Calculated properties

r2SCAN ΔSCF gives a defect pair of substitutional C on the O site and substitutional Sr on the Zr site in baddeleyite (zirconium dioxide) (charge 0, on the O site with 3 Zr at 2.05 to 2.16 Å, atom: C with 2 O at 1.46 to 1.57 Å, 3 Zr at 2.18 to 2.45 Å and 1 Sr at 2.76 Å, part of the defect) (remark: such values missed their lab check; less sure, as charge may have moved towards the hole) a C 1s core-level binding energy shift relative to interstitial C in charge state +4 of -6.44 eV and a core-hole screening contribution to the C 1s binding-energy shift with respect to the carbon interstitial with charge +4 of -1.02 eV.
ωB97M-V//ωB97X-D3(BJ) gives gaseous TeH(NHtBu) (name: (tert-butylamido)hydridotellurium) (remark: not checked against measurements) an ionisation energy (vertical) of 8.28 eV, an adiabatic electron affinity (optimised anion fragmented but still loosely held together) of 0.51 eV and a vertical detachment energy of the anion (weakly bound fragments) of 2.38 eV.
HISS gives Mg_Ga defect near the interface between amorphous Al$_2$O$_3$ and the amorphous InGaZnO$_4$ beneath it (0.2 Å into the amorphous InGaZnO4 from interface 2, at a site bonded to 5 O) (remark: one site in one model; a metastable level in HSE06; the same calculation in HSE06 missed its lab check) an E(0/-1) − E$_V$, with E$_V$ of amorphous InGaZnO$_4$ of 2.12 eV.
harmonic transition-state theory on r2SCAN+rVV10//rev-vdW-DF2 gives CH$_3$CH(CH$_3$)OH* dissociation into CH$_3$CH(CH$_3$)O* + H* on the Mo(110) surface at an acac coverage of 2.3 nm⁻² (1.75 nm² cell, acac: acetylacetonate) (remark: the same calculation in rev-vdW-DF2 missed its lab check on clean surfaces' barriers; the layer has a lower arrangement that the search missed; may be too fast, as any rise to the separated fragments isn't counted) a decadic logarithm of the forward rate coefficient in s⁻¹ at 200 °C of 11.9, a decadic logarithm of the forward rate coefficient in s⁻¹ at 300 °C of 12.1 and a decadic logarithm of the forward rate coefficient in s⁻¹ at 400 °C of 12.3.
optB88-vdW//rev-vdW-DF2 predicts that atomic Br adsorbed on Al-terminated γ-TiAl(110) precovered with 7.3 Br per nm² (1.37 nm² cell) (remark: the same calculation in rev-vdW-DF2 missed its lab check on clean surfaces; the surface itself rearranges; an adsorbed state may be short-lived; the layer has a lower arrangement that the search missed; may include a further rebuilding of the surface) has an E$_{ads}$ (negative if bound) of -3.31 eV.
DFT (PBEsol) predicts that the band of the rock of CH3 bonded to Si (mixed with the antisymmetric Si-C stretch of CH3 bonded to Si; the 3rd highest in wavenumber of 3 such; 2 modes per cell) at the reacting site after the step SiMe3(NMe2) → SiMe3* + NMe2* on uncovered (111) face of gold (1.2 nm² cell) (remark: such values missed their lab check in r2SCAN+rVV10; the real surface's full reconstruction is left out; the product may have lower forms) has an intensity-weighted harmonic frequency ΣI_iω_i/ΣI_i of 651 cm⁻¹.
RPBE on r2SCAN geometries predicts that substitutional Al on the Ni site in NiSi$_2$ (nickel disilicide) (space group Fm$\bar{3}$m) (rich limits set by the pure elements or spontaneous vacancies, ignoring other compounds) (remark: not checked against measurements) has a defect formation energy of dissolved Al, Ni-rich chemical potentials, bulk Al reference of 2.60 eV and a defect formation energy of dissolved Al, Si-rich chemical potentials, bulk Al reference of 1.66 eV.
rev-vdW-DF2 gives the reaction Ir(EtCp)* → Ir(cyclo[C(CH2CH2)CHCHCHCH])* + H* on Ir(100) (remark: this method missed its lab check) an activation energy from the adsorbed reactant of 0.62 eV.
rev-vdW-DF2 gives CH$_3$CH$_2$OH adsorbed on Ru(0001) precovered with 1.3 dmbd per nm² (1.59 nm² cell, dmbd: 2,3-dimethylbutadiene) a q$_{Bader}$(ads) of -0.03 e, a change in surface work function after adsorption of -0.28 eV and a highest unscaled harmonic adsorbate frequency ω$_{max}$ of 3364 cm⁻¹.
DFT (r2SCAN) predicts that the 17 O atoms (those within 4 Å of the defect) at an O vacancy holding two H (charge 0; as two H on metals; the missing O was bonded to 4 Zn; nearest metals Zn at 1.8 Å, Zn at 2.1 Å, Zn at 2.4 Å, Zn at 2.8 Å and Ga at 3.4 Å) in amorphous indium gallium zinc oxide with an atomic ratio of In:Ga:Zn = 1:3:6 (remark: not checked against measurements; a learned potential made the glass) has an initial-state ⟨E$_B$(defect) − E$_B$(no defect)⟩ for the O 1s level of the same atoms of 0.08 eV.
PBEsol on HSE06 geometries gives substitutional Hg on the Sn site in rutile tin dioxide (charge +1, spin 1/2, about C2h symmetry, nucleus: O with 1 Hg at 2.05 Å and 2 Sn at 2.09 to 2.13 Å, 2.65 Å from the atom with the most spin, mean of 2 alike) a Fermi contact hyperfine coupling a$_{iso}$ of ¹⁷O of -7.36 MHz, a ¹⁷O dipolar hyperfine coupling T (A∥ = a$_{iso}$ + 2T) of -7.18 MHz and an integrated spin magnetization in the atom's Voronoi volume of 0.041 electrons.
harmonic transition-state theory on RPBE//rev-vdW-DF2 predicts that SiH$_3$CH$_3$* dissociation to CH$_3$* and SiH$_3$* on the Si-terminated CoSi$_2$(111) surface at a precoverage of 5.4 Co nm⁻² (1.12 nm² cell) (remark: the program warned about an electronic state; only an estimate, as no saddle converged) has a log10(k$_{rev}$/s⁻¹) at 300 °C, per site at unit coverages of 2.8.
r2SCAN+rVV10 predicts that a free-standing (010) film of 6 cation layers cut from polar orthorhombic (Pca21) ZrO2 (polar axis c, 2×1 cell, bare, doped with 1 Ti for Zr per 54 Å² cell, dopants in the second cation layer) (remark: not checked against measurements) has a solution energy relative to rutile TiO$_2$ and monoclinic ZrO$_2$ of -0.333 eV per Ti and a change in the vacuum level difference across the slab relative to the undoped slab (surface closer to the dopants minus surface farther away) of -0.19 eV.
harmonic transition-state theory on r2SCAN+rVV10//rev-vdW-DF2 gives the reaction RhCl(PF3)2* → RhCl(PF3)* + PF3* on Rh(111) precovered with 11.4 Al per nm² (1.57 nm² cell) (remark: the same calculation in rev-vdW-DF2 missed its lab check on clean surfaces' barriers; the surface itself rearranges; the layer rearranges into a lower form than its reference; an adsorbed state may be short-lived; it may split as it lands; counts from the reactant's rearranged layer; the top may be too high, as its layer is in a higher form than the reactant's; the search may have missed a lower arrangement of the layer; the slab's lower magnetic state isn't used; may be too fast, as any rise to the separated fragments isn't counted) a decadic logarithm of the forward rate coefficient in s⁻¹ at 200 °C of 1.0, a decadic logarithm of the forward rate coefficient in s⁻¹ at 300 °C of 3.2 and a decadic logarithm of the forward rate coefficient in s⁻¹ at 400 °C of 4.7.
HSE06 on r2SCAN geometries gives an H atom (of a hydroxyl; nearest O at 0.971 and 2.16 Å; its O has Ga at 1.85 Å (which has 4 O), Zn at 1.97 Å (4 O)) at interstitial H (charge +1; as a hydroxyl; nearest metals Ga at 2.4 Å, Zn at 2.6 Å, Ga at 2.7 Å, Zn at 2.9 Å and Ga at 3.1 Å) in amorphous Ga-Zn mixed oxide with a molar Ga-to-Zn ratio of 1:1 (remark: such values missed their lab check, which had only other elements; a learned potential made the glass) a ²H quadrupole coupling constant C_Q of 0.278 MHz and an EFG tensor asymmetry of 0.06.
hybrid DFT (HSE06) gives Sn on Si's site next to interstitial Li in alpha-quartz SiO2 (space group P3221) (charge 0, spin 1/2, about C1 symmetry, nucleus: O with 1 Si at 1.59 Å and 1 Sn at 1.96 Å, 1.96 Å from the atom with the most spin) an integrated p spin density inside the atomic PAW sphere of 0.080 electrons.
r2SCAN+rVV10 gives the reaction Ti(OiPr)4 → Ti(OiPr)3* + OiPr* (dissociative adsorption) on clean (10$\bar{1}$0) facet of wurtzite-phase ZnO (1.34 nm² cell) (remark: not checked against measurements) a precursor-state adsorption energy before reaction (negative = bound) of -3.75 eV, an energy of the product relative to the separated reactants of -2.89 eV and an energy change from the separated reactants to the product, at the best site located of -3.63 eV.
RPBE//rev-vdW-DF2 predicts that the reaction of gaseous Ta(CH$_3$O)$_5$ with 9/2 Al(CH$_3$)$_3$(g) to give solid Al$_3$Ta, 3/2 Al(CH$_3$O)(CH$_3$)$_2$(g), 7/2 CO(g) and 21/2 CH$_4$(g) (remark: this method missed its lab check, putting depositions too far uphill) has a reaction energy from total electronic energies of -1.50 eV, a reaction free energy ΔG(T = 200 °C, p$_i$ = 1 bar for each gas) of -7.08 eV, a reaction free energy ΔG(T = 300 °C, p$_i$ = 1 bar for each gas) of -8.16 eV and a reaction free energy ΔG(T = 400 °C, p$_i$ = 1 bar for each gas) of -9.20 eV.
r2SCAN on r2SCAN+rVV10 geometries gives a C atom (in a molecule with no bond to the surface; bonded to 3 C and Ru; one of 2 alike) of intact adsorbed Ru(EtCp)2 on hydroxylated α-Al2O3(0001), with 15.3 bridging OH per nm² (coverage 0.73 per nm²) a ground-state partial charge on C from Bader analysis of -0.07 e, a final-state partial charge on C from Bader analysis, including the charge of the core hole of -1.23 e and an increase in the adsorbate's Bader electron population with the core hole (an overestimate of the charge transfer) of 0.06.
r2SCAN+rVV10 predicts that oxygen-deficient ZrO$_2$ in the antipolar Pbca phase, with 1.56% of oxygen sites empty and no charge compensation (clamped to the polar phase's (111) plane at -2% biaxial strain, in its own lowest orientation, Zr32O63 cell) (remark: not checked against measurements) has a smallest of the three pseudocubic lattice parameters of 5.003 angstrom, an intermediate pseudocubic lattice parameter of 5.036 angstrom and a max(a$_{pc}$, b$_{pc}$, c$_{pc}$) of 5.223 angstrom.
hybrid DFT (HSE06) gives a defect pair of substitutional Al on the Sc site and the H interstitial in C-type scandia (in its lowest form at each charge) (remark: not checked against measurements) a minimum eigenvalue of the elastic dipole tensor P(q = +1), electron chemical potential at the VBM (positive for a defect that expands the host) of -8.9 eV, a middle principal elastic dipole moment at charge +1, Fermi level at VBM (sign convention: positive expands the crystal) of -7.0 eV and a largest elastic dipole eigenvalue at charge +1, Fermi energy at the valence-band maximum (positive if the lattice expands) of -3.6 eV.
a mean-field microkinetic model on rev-vdW-DF2 (worse than guessing on published processes) gives Ni$_2$Al$_3$ growth by thermal ALD from nickel acetylacetonate, Ni(acac)2, and then Al(C$_2$H$_5$)$_3$ on aluminum-terminated Ni$_2$Al$_3$(10$\bar{1}$1) (doses: 10 Pa for 2 s then 100 Pa for 10 s, with 5 s purges, acac: acetylacetonate) (remark: this model missed its lab check; the precursor already loosens a ligand as it lands; the model has no sink for the precursor's carbon, so any that stays limits growth; no growth of Ni2Al3, with solid Al2O3 favoured; that may be false, as this functional puts deposition too far uphill) a net Al growth per cycle at 100 °C of 0.00 atoms/nm² and a net Ni growth per cycle at 100 °C of 0.00 atoms/nm².
binary-encounter-Bethe (BEB) theory on G0W0 levels//ωB97X-D3(BJ) predicts that gaseous MnCl (name: manganese monochloride) (remark: not checked against measurements) has a total ionisation cross section σ$_{ion}$ for 70 eV electrons of 7.56 Å², a total ionisation cross section σ$_{ion}$ for 100 eV electrons of 7.29 Å², a total ionisation cross section σ$_{ion}$ for 200 eV electrons of 5.86 Å², a total ionisation cross section σ$_{ion}$ for 500 eV electrons of 3.56 Å² and a total ionisation cross section σ$_{ion}$ for 1000 eV electrons of 2.20 Å².
PBEsol on HSE06 geometries predicts that Be on Al's site next to Ti on Al's site in wurtzite AlN (space group P63mc) (charge +1, spin 1/2, about Cs symmetry, nucleus: Al with 4 N at 1.89 to 1.90 Å, 2.84 Å from the atom with the most spin) has a ²⁷Al quadrupolar coupling constant of 1.57 MHz and an integrated spin magnetization in the atom's Voronoi volume of -0.002 electrons.
DFT (r2SCAN) gives an In atom (neighbours O at 2.15, 2.17, 2.20, 2.21, 2.35 and 2.55 Å; H at 2.33 Å; nearest metal Ga at 3.07 Å; 2.15 Å from the defect) at an O vacancy holding one H (charge 0; as H on metal; the missing O was bonded to 1 In and 3 Zn; nearest metals Zn at 1.8 Å, Zn at 1.9 Å, In at 2.1 Å, Zn at 2.3 Å and Zn at 3.4 Å) in a-InGaZnO$_4$ (low density, 4.75 g/cc) (remark: not checked against measurements; a learned potential made the glass; this method's Ga and In couplings were 30 to 70% too small in two measured radicals; the isotropic part lacks core polarization; this form is never the stable one in HSE06) an isotropic hyperfine parameter a for In-115 of 91.7 MHz, a ¹¹⁵In HFCC (smallest-magnitude principal component) of 89.9 MHz, an intermediate-magnitude principal value of the ¹¹⁵In hyperfine tensor of 90.6 MHz and a strongest principal hyperfine coupling to the indium-115 nucleus of 94.5 MHz.
RPBE//r2SCAN+rVV10 gives the reaction O-InMe2* + H2O → O-InMe(OH)* + CH4 (co-reactant's ligand exchange; following O-H* + InMe3 → O-InMe2* + CH4; the grafted In is bonded to one O and one OH of the surface) on ($\bar{1}$11) surface of monoclinic HfO$_2$, hydroxylated with 2.3 terminal and 2.3 bridging OH per nm² (1.31 nm² cell) (remark: not checked against measurements) an energy of adsorption of the unreacted species (exothermic taken as negative) of -0.69 eV, a reaction energy with reactants and products at infinite separation of -1.44 eV, a net energy change for adsorption plus surface reaction, starting from separated reactants and excluding product desorption of -1.22 eV and an E$_{des}$ of the gas-phase product of -0.22 eV.
LAK on r2SCAN geometries gives an O atom (bonded to 3 In and 1 Zn; 2.86 Å from the defect) at an O vacancy (charge +2; the missing O was bonded to 4 In; nearest metals In at 2.1 Å, In at 2.4 Å, In at 2.4 Å, In at 2.7 Å and In at 3.6 Å) in amorphous indium gallium zinc oxide with an atomic ratio of In:Ga:Zn = 10:1:1 (remark: such values missed their lab check; a learned potential made the glass) a ¹⁷O quadrupole coupling constant (C_Q) of 2.66 MHz.
LAK on r2SCAN geometries predicts that an O atom (neighbours Ga at 1.93 Å (which has 4 O), Zn at 2.02 Å (4 O), Zn at 2.02 Å (4 O), In at 2.11 Å (4 O); 3.98 Å from the defect) at an O vacancy (charge 0; the missing O was bonded to 1 In, 2 Ga and 1 Zn; nearest metals In at 1.6 Å, Ga at 2.0 Å, Zn at 2.1 Å, Ga at 2.2 Å and Zn at 3.6 Å) in amorphous indium gallium zinc oxide with an atomic ratio of In:Ga:Zn = 1:3:2 (remark: such values missed their lab check; a learned potential made the glass) has a ¹⁷O quadrupole coupling constant (C_Q) of -1.57 MHz and an EFG tensor asymmetry of 0.69.
rev-vdW-DF2 predicts that the reaction ScI* + H* → Sc* + HI* on Sc/Si-terminated ScSi(010) (axes c < a < b) (remark: the saddle is mainly another motion than the bond's breaking) has a transition-state Sc–I bond length for the bond being broken of 4.32 angstrom, a forming I-H bond distance at the TS of 1.75 angstrom, a TS imaginary mode frequency with a frozen slab (absolute value) of 279 cm⁻¹, a Q$_{ads}$^TS (Bader, net) of -0.07 e and a ZPVE correction to the forward barrier height of -0.06 eV.
DFT (PBEsol) gives the band of the symmetric Ge-H stretch of GeH2 bonded to two Ge (one mode per cell) at the reacting site after the step Ge2H6(g) → Ge2H5* + H* (at the two atoms of one dimer (bare Ge and bare Ge)) on clean (2 × 1) Si(001) surface (2.4 nm² cell) (remark: not checked against measurements; the product may have lower forms) a per-cell infrared absorption intensity for light polarized normal to the surface of 21 km/mol.
optB86b-vdW on r2SCAN geometries predicts that K on Ag's site in Ag (space group Fm-3m) (remark: not checked against measurements) has a solution energy of K relative to bulk K of 1.23 eV.
LAK + Landauer transport gives Al substituting for Cu at the Σ5 (310)[001] symmetric tilt grain boundary in θ-CuAl2 (2.2 solute atoms per nm²) (remark: the same calculation in r2SCAN missed its lab check on pure metals' clean boundaries; may include another fault beside the boundary; the solute hardly binds there; the solute's site lies off the boundary plane; may not be converged) an increase in resistance-area product over the clean boundary of 0.088 fΩ m², a specific resistance of 0.612 fΩ m², an average reflection probability R of 35.7 % and a Landauer conductance divided by cross-sectional area of 0.5841 ×10¹⁵ S/m².